We ran r2SCAN+rVV10 on Rh3IrIn4 [Im-3m] and found that its modulus of rigidity (G) is 30.8 GPa and its Young's modulus of elasticity is 87.6 GPa.